Q: What does r2SCAN+rVV10 give for initially clean Cu(110) after adsorption of 8.4 N atoms per nm² (simulation cell with a 0.72 nm² cross-section parallel to the surface) (remark: a rebuilt layer, which a real surface needn't reach; from a provisional projection)?
A: The mean ICOHP before the modification step for the back bonds to copper that remain intact, at a lifted surface copper atom bonded to 2 of the added nitrogen atoms is -0.89 eV and the mean ICOHP of the surviving back bonds to copper after modification, for a lifted surface copper atom bonded to 2 of the added nitrogen atoms is -0.52 eV.

Q: What does r2SCAN+rVV10 give for the reaction CH3(g) + H* → CH4(g) (abstraction by a radical) at a surface Si atom on hydrogen-terminated Si(110) surface (calculated in a cell of 1.25 square nanometers) (remark: not checked against measurements)?
A: The binding energy of the reactant to the surface (negative if bound) is -0.11 eV, the net energy change from isolated reactants to isolated products is -1.18 eV, the reaction energy from isolated reactants to adsorbed products (before desorption) is -1.28 eV and the energy required to desorb the gaseous product is 0.10 eV.

Q: What does transition-state theory on optB88-vdW//r2SCAN+rVV10 give for (benzene)(1,3-cyclohexadiene)ruthenium adsorbed on a full inhibitor layer of (dimethylamino)trimethylsilane (bound by SiMe3(NMe2) + H* → SiC3H9* + C2H7N; 0.7 per nm²) on methylated amorphous SiO2 with 2.8 × 10¹⁴ Si-CH3/cm² and 1.4 × 10¹⁴ OH/cm² (SiOCH model) (cell footprint 1.45 nm²) (remark: not checked against measurements; one patch of a glass that a learned potential made; the slab may have a lower form; with estimated vibrations)?
A: The Ea(molecular desorption, 250 °C) in the Arrhenius rate law is 0.72 eV, the log10 of the molecular desorption rate constant in s⁻¹ at 150 °C is 9.3, the log10 of the molecular desorption rate constant in s⁻¹ at 250 °C is 11.0 and the log10 of the molecular desorption rate constant in s⁻¹ at 350 °C is 12.1.

Task: estimate the LAK on r2SCAN geometries result for an O atom (neighbours Ga at 1.81 Å (which has 3 O), Ga at 1.83 Å (4 O), Zn at 2.24 Å (5 O); 3.34 Å from the defect) at an O vacancy holding one H (charge 0; as H on metal; the missing O was bonded to 1 In and 2 Zn; nearest metals Zn at 1.9 Å, In at 2.4 Å, Zn at 2.9 Å, Ga at 3.1 Å and Ga at 3.4 Å) in InGaZnO4 (amorphous, low density, 5.24 g/cm³) (remark: a learned potential made the glass; the structure isn't a minimum in HSE06; this form is never the stable one in HSE06).
Answer: site-projected s spin magnetisation (PAW sphere) 0.004 electrons and p-electron spin moment of the atom within its PAW sphere 0.092 electrons

Task: estimate the r2SCAN result for Mg on Si's site next to Ti on Si's site in β-Si3N4 in P63/m (charge -2, C1 symmetry, local vibrational mode: the highest of 4, mostly of atoms other than the defect's Mg).
Answer: harmonic wavenumber shift Δν for ¹⁵N-for-¹⁴N substitution at one nitrogen atom 1.94 Å from the defect's magnesium -30.4 1/cm

Task: estimate the HSE06 band edges on the r2SCAN+rVV10 line-up result for a shorted MIM capacitor with a monoclinic (P21/c) ZrO2(001) dielectric and Mo(110) electrodes (8 cation planes thick, clamped to the polar phase's lattice, twofold axis a along the polar phase's long axis, bcc Mo strained to fit the film, abrupt single-domain model) (remark: this method missed its lab check).
Answer: Schottky barrier for electrons, averaged over the two electrodes 1.32 eV and hole barrier height averaged over both interfaces 3.96 eV

Task: estimate the rev-vdW-DF2//r2SCAN+rVV10 result for the reaction Ga* + F* + HI(g) → GaI* + HF(g) at a top Ga atom (originally bonded to 5 F) on GaF3(01-12) surface at its five-coordinated site (simulation cell with a 2.01 nm² cross-section parallel to the surface) (remark: not checked against measurements; a state may be metastable).
Answer: reaction energy of the ligand uptake step -0.40 eV

Q: What does rev-vdW-DF2 with HSE06 band edges give for W on In's site in zinc-blende InSb in F-43m (with the pure elements as reservoirs) (remark: an unsure finite-size correction; not checked against measurements)?
A: The formation energy ΔEf with the Fermi level at the center of the bandgap is 3.43 eV and the equilibrium charge state for a mid-gap Fermi level is 1 e.

Q: What does r2SCAN-D4//ωB97X-D3(BJ) give for gaseous Fe(C4H6) (name: (butadiene)iron) (remark: not checked against measurements)?
A: The IP_vert is 6.93 eV, the adiabatic IE is 6.60 eV and the EA_vert is 0.49 eV.

Q: What does RPBE on rescaled r2SCAN geometries give for an additional O atom in a-W2N (in one cell, at the highest saddle of the easiest endless path, with nearby atoms W 1.92, W 1.94, W 2.19, W 2.23 Å away, without zero-point energy) (remark: not checked against measurements; a cell of the glass isn't fully settled; for H in metallic glasses such barriers are mostly above the measured ones; a learned potential made the glass)?
A: The per-atom permeation barrier with respect to gaseous triplet O2 is 0.30 eV and the Ea,diff is 3.16 eV.

Q: What does ωB97M-V//ωB97X-D3(BJ) give for the gas-phase dissociative electron attachment e⁻ + TeCl(NMe2) → Te(NMe2) + Cl⁻ (remark: not checked against measurements)?
A: The thermochemical reaction threshold ΔE(0 K) is -0.84 eV.

Task: estimate the r2SCAN+rVV10 result for the polar o-phase of Hf0.5Zr0.5O2 (space group Pca2_1) doped with W at 12.5% of cation sites and charge-balanced by vacancies on 6.25% of cation sites (zero stress, one Zr14Hf12W4O64 SQS supercell, coherent switching, oxygen moving across the cation planes, Pbcm pathway) (remark: not checked against measurements; the polar phase is strongly distorted).
Answer: energy of the polarization-reversed state with respect to the starting state, for a fixed dopant arrangement -0.1 meV per formula unit and ½ΔP on switching, c-axis component 83.8 μC/cm2

Task: estimate the ωB97M-V//ωB97X-D3(BJ) result for the gas-phase dissociation InCl2(SMe)⁻ → InCl2 + SMe⁻ (remark: not checked against measurements).
Answer: 0 K dissociation energy 2.98 eV

Q: What does rev-vdW-DF2 on r2SCAN+rVV10 geometries give for Ru adatom on free-standing graphene with a hexavacancy (one six-membered ring missing) whose 6 rim atoms are replaced by O (remark: the same calculation in r2SCAN+rVV10 missed its lab check)?
A: The binding energy at the global-minimum site with respect to the free atom, positive if bound is 1.87 eV and the energy at the most stable site relative to an adatom on the pristine sheet is -0.05 eV.

Task: estimate the r2SCAN result for an O atom (bonded to 2 In and 1 Ga; 2.86 Å from the defect) at an O vacancy (charge 0; the missing O was bonded to 1 In and 2 Ga; nearest metals Ga at 1.4 Å, Ga at 1.6 Å, In at 2.6 Å, In at 3.8 Å and In at 3.9 Å) in amorphous In-Ga oxide (In:Ga = 1:1) (remark: such values missed their lab check; a learned potential made the glass).
Answer: ¹⁷O NMR quadrupolar coupling parameter C_Q 3.89 MHz and asymmetry ηQ of the quadrupole coupling tensor 0.25

Q: What does PBEsol ΔSCF on r2SCAN+rVV10 geometries give for a C atom (in C9H10O3Ru; bonded to 3 C, and to Ru of the surface) of reacted tricarbonyl(2,3-dimethylbutadiene)ruthenium (split into C8H10O2Ru (on Ru) and CO (on Ru)) on bare Ru(0001) (coverage 0.99 per nm²) (remark: its lab check passed, but had no case like this; other products may be lower)?
A: The C 1s core-electron binding energy (CEBE) from EF on a scale anchored to one measured line is 284.53 eV.